Simulation summary

Crystal, Space group, Theory, Remark, ΔH_mix relative to InGeTe (R-3m) and InPbTe (R-3m) [meV/atom]
GeIn2PbTe2, Cm, LDA, doubtful: it includes the strain energy of another functional's geometry, -1.872